Task: estimate the MACE-MPA-0 (machine-learned potential) result for Mg3CdZn4Te8 (space group Pm).
Answer: bulk modulus K 40 GPa

Task: estimate the PBEsol result for rutile SnO2 (space group P42/mnm).
Answer: bulk modulus K 191 GPa
In the lab, it shows a bulk modulus of 212.3 GPa (rutile).

Task: estimate the EAM (force field) result for B2 FeAl.
Answer: bulk modulus K 80 GPa
Measurements on it find a bulk modulus of 138 GPa (298 K, isothermal).

Q: What does PET-OMat-S (machine-learned potential) give for Fe5Co3Mn2 (space group P4/mmm)?
A: The bulk modulus K is 194 GPa.

Q: What does MACE-MPA-0 (machine-learned potential) give for Al6NP2As3 (space group P3m1)?
A: The bulk modulus K is 85 GPa.

Task: estimate the PBE+D3(BJ) result for 1T-TiSe2.
Answer: bulk modulus K 44 GPa

Task: estimate the PET-OMAD-S (machine-learned potential) result for ZrTiC2 (space group C2/m).
Answer: bulk modulus K 227 GPa

Q: What does PET-MAD-S 1.6 (machine-learned potential) give for Al3NP2 (space group P3m1)?
A: The bulk modulus K is 97 GPa.

Q: What does r2SCAN+D3(BJ)-ATM give for PAsO4 (space group Cmcm)?
A: The bulk modulus K is 89 GPa.

Task: estimate the PET-OMat-S (machine-learned potential) result for wurtzite CdTe (space group P63mc) (Cmc2₁ starting structure).
Answer: bulk modulus K 32 GPa
In the lab, CdTe (phase not stated) shows a bulk modulus of 42.4 GPa (298 K, adiabatic, from measured elastic constants).

Q: What does PBEsol give for Pb2ScNbO6 (space group Amm2) (on the lattice of Pb2InNbO6)?
A: The bulk modulus K is 77 GPa.

Task: estimate the SevenNet-l3i5 (machine-learned potential) result for InGaSb2 (space group P3m1).
Answer: bulk modulus K 35 GPa

Task: estimate the MACE-MPA-0 (machine-learned potential) result for CoCu2 (space group P-3m1).
Answer: bulk modulus K 150 GPa

Task: estimate the SevenNet-l3i5 (machine-learned potential) result for MnSi2 (space group I4/mmm) (remark: doubtful: it relaxed to a cell whose proportions differ from the given one's by over 8%).
Answer: bulk modulus K 201 GPa

Task: estimate the PET-MAD-S 1.6 (machine-learned potential) result for TiSiC2 (space group P3m1).
Answer: bulk modulus K 187 GPa

Q: What does PBEsol give for GaAl4N5 (space group R3m)?
A: The bulk modulus K is 198 GPa.